{"formula": "SrSnO3 (strontium stannate)", "sg": "Imma, orthorhombic", "case": "Hf substituting for Sr, 1/8 substitution", "xc": "HSE", "calculated largest gap near E_F [eV]": 2.752, "calculated gap between the highest occupied and lowest unoccupied levels [eV]": 0.000, "lab value": "undoped SrSnO3 (perovskite, Pnma): optical gap 4.06 eV"}
{"formula": "F6MoNi", "sg": "R-3, rhombohedral", "case": "neutral antisite Mo on the Ni sublattice, 32 atoms per supercell", "xc": "GGA-PBEsol", "calculated largest gap near E_F [eV]": 0.473, "calculated gap between the highest occupied and lowest unoccupied levels [eV]": 0.000}
{"formula": "Sr2ScNbO6", "sg": "P21/c", "case": "S substituting for O (site 2 of 3), 1 in 24", "xc": "DD-RSH-CAM", "remark": "doubtful: the cell may not be fully relaxed", "calculated largest gap near E_F [eV]": 4.951, "calculated gap between the highest occupied and lowest unoccupied levels [eV]": 4.951}
{"formula": "Na2ScAgF6", "sg": "R3", "case": "Cl substituting for F (4-fold site), 1 in 24", "xc": "r²SCANh", "calculated largest gap near E_F [eV]": 4.390, "calculated gap between the highest occupied and lowest unoccupied levels [eV]": 4.390}
{"formula": "CsKNa2Te2", "sg": "P4mm", "case": "neutral K interstitial, 24-atom cell", "xc": "HSE", "calculated largest gap near E_F [eV]": 2.541, "calculated gap between the highest occupied and lowest unoccupied levels [eV]": 0.000}
{"formula": "BiMg2O6Y", "sg": "R3, rhombohedral", "case": "neutral antisite Y on the Mg sublattice (site 1 of 2), 40 atoms per supercell", "xc": "v2-sregTM", "calculated largest gap near E_F [eV]": 2.748, "calculated gap between the highest occupied and lowest unoccupied levels [eV]": 0.000}
{"formula": "Cu2GeK2S4", "sg": "P2/c, monoclinic", "case": "Al substituting for Ge, 1/4 substitution", "xc": "HSE", "calculated largest gap near E_F [eV]": 2.394, "calculated gap between the highest occupied and lowest unoccupied levels [eV]": 0.083, "total spin magnetic moment of the cell [μ_B]": 1, "maximum local spin moment [μ_B]": 0.126, "lab value": "undoped Cu2GeK2S4 (monoclinic): band gap 2.3 eV (single crystal)"}
{"formula": "BrIPb", "sg": "R-3m, rhombohedral", "case": "neutral Cu in an interstitial position, 24 atoms per supercell", "xc": "HSE06+D3(BJ)", "calculated largest gap near E_F [eV]": 2.870, "calculated gap between the highest occupied and lowest unoccupied levels [eV]": 0.000}
{"formula": "Pb6CdTe7", "sg": "I4/mmm", "case": "neutral Pb vacancy (site 3 of 3), 28-atom cell", "xc": "AM05", "remark": "doubtful: the moment doesn't fit the electron count, so bands are partly filled on this k-mesh", "calculated largest gap near E_F [eV]": 0.466, "calculated gap between the highest occupied and lowest unoccupied levels [eV]": 0.000}
{"formula": "CsNa2SbSe4", "sg": "I-42m, tetragonal", "case": "P substituting for Se, 1/16 substitution", "xc": "HISS", "calculated largest gap near E_F [eV]": 1.993, "calculated gap between the highest occupied and lowest unoccupied levels [eV]": 1.993, "total spin magnetic moment of the cell [μ_B]": 1, "maximum local spin moment [μ_B]": 0.518}
{"formula": "Ba2WO3F4", "sg": "Cc", "case": "Br substituting for O (site 3 of 3), 1 in 12", "xc": "RS-DDH", "calculated largest gap near E_F [eV]": 3.488, "calculated gap between the highest occupied and lowest unoccupied levels [eV]": 3.033, "total spin magnetic moment of the cell [μ_B]": 1, "maximum local spin moment [μ_B]": 0.694}
{"formula": "rhombohedral LAO", "case": "P substituting for Al, 12.5% P doping", "xc": "HSE", "calculated largest gap near E_F [eV]": 3.179, "calculated gap between the highest occupied and lowest unoccupied levels [eV]": 3.179, "lab value": "undoped LaAlO3 (perovskite, R-3c): band gap 5.6 eV"}
{"formula": "CuGaHg2Te4", "sg": "I-4, tetragonal", "case": "neutral interstitial Cu, 32 atoms per supercell", "xc": "TASK", "calculated largest gap near E_F [eV]": 0.260, "calculated gap between the highest occupied and lowest unoccupied levels [eV]": 0.000}
{"formula": "antifluorite dimagnesium carbide", "case": "Co substituting for Mg, 1/32 substitution", "xc": "GW (G0W0 from HSE06)", "calculated largest gap near E_F [eV]": 1.119, "calculated gap between the highest occupied and lowest unoccupied levels [eV]": 1.119}
{"formula": "ordered InSe0.75S0.25", "sg": "P3m1, trigonal", "xc": "HSEsol", "calculated largest gap near E_F [eV]": 1.008, "calculated gap between the highest occupied and lowest unoccupied levels [eV]": 1.008}
{"formula": "Cd5Se3Te4Zn2", "sg": "P1, triclinic", "case": "neutral antisite Zn on the Te sublattice (site 3 of 4), 28 atoms per supercell", "xc": "evGW@r²SCAN", "calculated largest gap near E_F [eV]": 0.996, "calculated gap between the highest occupied and lowest unoccupied levels [eV]": 0.996}